Calculated properties

* PbFCl-type ClFSr, S incorporated on the Cl sublattice, substitution level 1/8: DFT (r2SCAN) a-axis lattice constant 4.125 angstrom, c 7.047 angstrom, average distance from the dopant site to its 13 nearest neighbors 3.280 angstrom, change in average atomic volume 0.792 %
* ordered Mg₀.₄Zn₀.₆S (Cm, monoclinic): DFT-PBEsol a-axis lattice constant 6.690 angstrom, unit-cell edge length b 3.862 angstrom, c 16.02 angstrom
* LaO₇ScSi₂ (C2, monoclinic), N incorporated on the O sublattice (site 3 of 4), with 14.3% nitrogen: DFT (r2SCAN) a-axis lattice constant 6.934 angstrom, unit-cell edge length b 8.985 angstrom, c 4.707 angstrom, avg. dopant–NN distance 1.710 angstrom, change in average atomic volume 2.842 %
* ordered Sn₀.₅Ge₀.₂₅Si₀.₂₅ (R3m, rhombohedral), Sb incorporated on the Sn sublattice (next to 1 Si and 3 Sn), substitution level 1/14: DFT-PBE a-axis lattice constant 4.328 angstrom, c 21.63 angstrom, average distance from the dopant site to its 4 nearest neighbors 2.776 angstrom, change in average atomic volume 0.340 %
* B20 manganese silicide (P2₁3, cubic): DFT-PBEsol a-axis lattice constant 4.472 angstrom, density 6.168 g/cm^3, nearest-neighbor distance averaged over all atoms 2.260 angstrom, separation of the closest pair of atoms 2.260 angstrom [observed: a = 4.557 Å (cubic), density 5.9 g/cm³ (cubic)]
* ordered Ga₀.₅Al₀.₅N (R3̄m, rhombohedral): DFT-PBE a-axis lattice constant 2.951 angstrom, c 14.46 angstrom, density 5.696 g/cm^3, nearest-neighbor distance averaged over all atoms 2.071 angstrom, separation of the closest pair of atoms 2.055 angstrom
* PbTiO3 (R3m): DFT-PBE a-axis lattice constant 5.640 angstrom, c 7.049 angstrom, density 7.775 g/cm^3, nearest-neighbor distance averaged over all atoms 1.991 angstrom, average nearest-neighbor distance around Pb (CN = 12) 2.861 angstrom [observed: PbTiO3 (P4mm): density 7.9 g/cm³ (single crystal)]
* SnTe₈Ti₂Zr (P2/m, monoclinic): PBE+D3(BJ) a-axis lattice constant 6.378 angstrom, unit-cell edge length b 7.801 angstrom, c 6.774 angstrom